At the transition-state theory on CCSD(T)//PBE0-D3(BJ) level, the gas-phase reaction Te(NHtBu)2 → Te(NH2)(NHtBu) + Me2C=CH2 (remark: not checked against measurements) shows a log10 of the high-pressure rate constant in s⁻¹ (200 °C) of -16.2, a log10 of the high-pressure rate constant in s⁻¹ (300 °C) of -11.0 and a log10 of the high-pressure rate constant in s⁻¹ (400 °C) of -7.4. According to r²SCAN+rVV10, monolayer WS2 on a polar monolayer of CuInP2Se6 (2×2 on 1×1 cells, the polar layer strained to fit, the polar layer's dipole towards WS2, which lies on its side with the Cu) (remark: not checked against measurements) has a valence band offset (WS2's edge minus the polar layer's) of -0.333 eV, a valence band edge of WS2 relative to the vacuum below the polar layer of -6.263 eV, a conduction band offset (WS2's edge minus the polar layer's) of 0.036 eV and a conduction band edge of WS2 relative to the vacuum below the polar layer of -4.325 eV. According to HSE06 on r²SCAN+rVV10 geometries, a freestanding (100)-oriented antipolar Pbca HfO2 thin film with a thickness of 6 cation layers (indexed on a 10.0 × 5.2 × 5.0 Å cell, with 1 NH3 taken up on each face per 26 Å² cell) (remark: this method missed its lab check; sensitive to the arrangement of H; the k-mesh can miss a band edge) has an ionisation energy (from the bulk band edge, mean of both faces) of 6.55 eV. At the DFT (PBEsol) level, the Pt adatom on Si-terminated I4/mmm Pt2Si(110) (ideal cut, lowest-energy termination) (remark: not checked against measurements) shows an effective formation energy (against the bulk, stoichiometric crystal at 300 °C) of 0.82 eV. According to RPBE, pseudomorphic Au on Pt(111) (remark: the same calculation in r2SCAN+rVV10 missed its lab check on wetting) has an energy per atom to add monolayer 1 from the unstrained bulk metal (negative if it wets) of -0.26 eV, an energy per atom to add monolayer 2 from the unstrained bulk metal of -0.03 eV, an energy per atom to add monolayer 3 from the unstrained bulk metal of 0.04 eV, a change in surface energy from the first monolayer, against the bulk metal of -0.60 J/m², a binding energy per atom of the first monolayer against free atoms (positive if bound) of 2.72 eV and an energy per atom to bury the first monolayer under the substrate's top layer of 0.28 eV. According to HSE06 on r²SCAN+rVV10 geometries, La-for-Hf substitution at the (110)-plane 180° ferroelectric domain wall in o-phase (Pca2_1) Hf0.5Zr0.5O2 (with the tetragonal pattern reversed and the polar layers in register, cations ordered in planes that alternate along c, charge -1, defect at (0.5, 0.5, 0) of the non-polar parent's cell, one defect per 74 Å² of wall, wall moving with oxygen crossing the cation plane) (remark: not checked against measurements; depends on the cell's width) has a barrier for the same area of wall without the defect of 0.283 eV. At the r2SCAN meta-GGA level, a 180° domain wall on the (010) plane of Pca2_1 ZrO2 (with the tetragonal pattern reversed and the polar layers in register, which is locally Pbca, strained across the polar axis by +3% along a and 0% along b) (remark: not checked against measurements) shows a wall energy of 41.8 mJ/m², a barrier for the whole wall to move one step (with oxygen staying in its cation tetrahedron) of 595.8 mJ/m² and a change in polarization across the wall (with oxygen staying in its cation tetrahedron) of 86.1 μC/cm². At the LC-ωPBE-D3(BJ)/SMD//B3LYP-D4 level, F⁻ attack on the germanium model cluster Ge(GeH3)F2-GeH3 with Ge–Ge bond rupture in aqueous solution (3 further explicit waters, etchant at 1 mol/L, associative path) (remark: this method missed its lab check) shows a Gibbs energy of the fourth transition state relative to the separated reactants (H transfer, 25 °C) of 127.7 kJ/mol and a Gibbs energy of the product complex relative to the separated reactants (25 °C) of -4.0 kJ/mol. At the RPBE//rev-vdW-DF2 level, an adlayer of atomic Al on Al/Ni-terminated NiAl(110) (0.94 nm² cell) (remark: not checked against measurements) shows a mean formation energy per adsorbate (1.1 per nm², against Al(s)) of 0.33 eV and a mean formation energy per adsorbate (12.8 per nm², against Al(s)) of -0.21 eV. According to scalar-relativistic MP2, an isolated pair of neutral Mo and Sb atoms (lowest electronic state found, classical scattering by the repulsive part of the potential, by centre-of-mass energy) (remark: not checked against measurements; less sure, as one determinant describes the pair poorly) has a momentum-transfer cross section (at 100 eV) of 5.43 Å², a momentum-transfer cross section (at 300 eV) of 3.41 Å², a momentum-transfer cross section (at 1000 eV) of 1.89 Å² and a momentum-transfer cross section (at 3000 eV) of 1.03 Å². At the r2SCAN meta-GGA level, Ni on Sc's site at the superlattice intrinsic stacking fault on (111) in Al3Sc (Pm-3m) (with a shift of 1/3[-1-12]) shows a Bader charge of Ni (on the site nearest the fault plane) of -2.20 e, a distance from Ni to its nearest atom (on the site nearest the fault plane) of 2.329 Å, a Bader charge of Ni (far from the fault) of -2.17 e, a distance from Ni to its nearest atom (far from the fault) of 2.393 Å and a relaxation volume (far from the fault) of -5.6 Å³. According to LAK on r²SCAN geometries, an O atom (bonded to 3 Ga at 1.91 to 1.93 Å) in amorphous Ga2O3 (defect-free, quenched sample 4) (remark: such values missed their lab check; a learned potential made the glass) has a quadrupole coupling C_Q of ¹⁷O of 3.41 MHz. According to transition-state theory on rev-vdW-DF2//r²SCAN+rVV10, the reaction SiCl2(g) + Cl* → SiCl3* (insertion in a surface bond) at a surface Ge atom on chlorine-terminated Ge(110) surface (1.36 nm² cell) (remark: not checked against measurements; includes the strain of a crowded layer) has a log10 of the rate of crossing the barrier in s⁻¹ (from the gas at 1 Torr, per free site, 300 °C) of 0.4, a log10 of the rate of crossing the barrier in s⁻¹ (from the gas at 1 Torr, per free site, 400 °C) of 0.6, a log10 of the rate of crossing the barrier in s⁻¹ (from the gas at 1 Torr, per free site, 500 °C) of 0.7, a log10 of the rate constant of crossing the barrier in s⁻¹ (from the adsorbed state, 300 °C) of 7.5, a log10 of the rate constant of crossing the barrier in s⁻¹ (from the adsorbed state, 400 °C) of 8.1 and a log10 of the rate constant of crossing the barrier in s⁻¹ (from the adsorbed state, 500 °C) of 8.5. According to transition-state theory on ωB97M-V//r²SCAN+rVV10, trimethoxy(propyl)silane adsorbed on amorphous Ta2O5 with 4.7 OH per nm² (1.27 nm² cell) (remark: not checked against measurements; one patch of a glass that a learned potential made; the slab has a lower form) has a Arrhenius activation energy of molecular desorption (250 °C) of 1.62 eV, a log10 of the rate constant of molecular desorption in s⁻¹ (150 °C) of 2.2, a log10 of the rate constant of molecular desorption in s⁻¹ (250 °C) of 6.0, a log10 of the rate constant of molecular desorption in s⁻¹ (350 °C) of 8.4 and a log10 of the rate constant of molecular desorption in s⁻¹ (450 °C) of 10.2. According to r2SCAN meta-GGA, the Pd adatom on Pd2Si(10-10) (Fe2P prototype, Pd/Si termination) (ideal cut, lowest-energy termination) (remark: not checked against measurements; the crystal distorts easily, so it may depend on the cell) has a magnitude of the saddle's imaginary frequency (along [001]) of 0.8 THz. According to PBEsol on rescaled r²SCAN geometries, a freestanding 0.64 nm (100) film of TiN (Fm-3m) (3 atomic layers, with 5.6 N atoms/nm² adsorbed in an ordered layer on the top face, 300 K, current along [011]) (remark: not checked against measurements) has a ballistic conductance per width of 7.36 G₀/nm, a ballistic conductance per cross-sectional area of 0.904 ×10¹⁵ S/m², a ratio to the bulk's ballistic conductance per area of 0.712, a ratio to the bulk's conductivity (at the same constant relaxation time) of 0.580 and a ratio to the clean film's ballistic conductance (along the same crystal direction) of 0.756. According to r2SCAN meta-GGA, O interstitial in low-density amorphous InGaZnO4 (5.53 g/cm³) (at a site where it rests at charge 0 as a peroxide ion, with O bonded to Zn at 2.06 Å, Ga at 2.23 Å, In at 2.43 Å, and O bonded to Zn at 2.03 Å, In at 2.19 Å) (remark: a learned potential made the glass; not checked against measurements, and a related check on crystals missed; one site in one model) has a transition level above valence band (0/-2) of 0.79 eV. According to r²SCAN-D4//ωB97X-D3(BJ), gaseous Ca(allyl)2 (name: bis(allyl)calcium) (remark: not checked against measurements) has a vertical ionization energy of 6.83 eV, an adiabatic ionization energy of 6.63 eV, an adiabatic electron affinity of 0.36 eV and an anion vertical detachment energy of 0.63 eV. According to HSE06 hybrid DFT, defect complex of an oxygen vacancy and an added hydrogen atom near the a-SiO2/a-InGaZnO4 heterointerface (model 2) (3.4 Å into the amorphous InGaZnO4 from interface 2) (remark: one site in one model; includes a wider rearrangement of the stack; a lower structure may be missing; the passivant doesn't stay bonded at the defect; its depth differs with its charge; not checked against measurements) has a passivation reaction energy (negative if exothermic) exchanging atoms with H2 molecules (Fermi level at mid-gap of amorphous InGaZnO4) of -1.97 eV. According to DD-PBE0 on HSE06 geometries, an O self-interstitial neighboring a Ge atom occupying a Si lattice site (O_i–Ge_Si) in low quartz (SiO2) (charge +1, spin 1/2, about C1 symmetry, nucleus: O with 1 Si at 1.64 Å and 1 Ge at 1.70 Å, 2.63 Å from the atom with the most spin) has an isotropic ¹⁷O hyperfine coupling a of -7.23 MHz, an axial ¹⁷O hyperfine coupling b (A∥ = a + 2b) of -3.71 MHz, a quadrupole coupling eQVzz/h of ¹⁷O of -7.35 MHz and a net spin on the atom (in its Voronoi cell) of 0.017 electrons. At the detailed balance with unit sticking on rev-vdW-DF2 level, SiF3I adsorbed on Si-terminated TaSi2(10-12) (remark: this method missed its lab check on binding energies) shows a log10 of the desorption rate constant in s⁻¹ (200 °C) of 13.1, a log10 of the desorption rate constant in s⁻¹ (300 °C) of 13.6 and a log10 of the desorption rate constant in s⁻¹ (400 °C) of 13.8. At the PBEsol on r²SCAN geometries level, an extra Ru atom in amorphous Si2N2O (charge +2, Fermi level at mid-gap, mean over cells' lowest sites) (remark: not checked against measurements; a learned potential made the glass; the guest binds to a flaw of the glass in some cells; this method may prefer other sites) shows a solution energy (against bulk Ru) of 5.01 eV and a solution energy (against a free Ru atom) of -2.76 eV. At the transition-state theory on rev-vdW-DF2//r²SCAN+rVV10 (no better than guessing on published processes) level, the initial uptake of HfCl4 with no inhibitor on bare Cu(111) versus amorphous TiO2 with 4.1 OH per nm² (precursor at 10 Pa) (remark: this method missed its lab check on sticking probabilities; first steps on ideal surfaces, not a film's selectivity; one patch of a glass that a learned potential made; the limits are for a further step that takes 1 s or no time; this approach missed its lab check on selectivity; uptake on TiO2 may be too high) shows a lower limit of log10 of the uptake rate on Cu(111) over that on TiO2 (150 °C) of -8.8, a lower limit of log10 of the uptake rate on Cu(111) over that on TiO2 (250 °C) of -10.2, a lower limit of log10 of the uptake rate on Cu(111) over that on TiO2 (350 °C) of -11.1, a upper limit of log10 of the uptake rate on Cu(111) over that on TiO2 (150 °C) of 0.0, a upper limit of log10 of the uptake rate on Cu(111) over that on TiO2 (250 °C) of 0.0 and a upper limit of log10 of the uptake rate on Cu(111) over that on TiO2 (350 °C) of -0.1. According to B2GP-PLYP-D3(BJ)//ωB97X-D3(BJ), dissociative electron attachment to gas-phase SnF4(NH3) producing SnF4⁻ and NH3 (remark: not checked against measurements) has a thermochemical threshold energy at 0 K of -1.28 eV.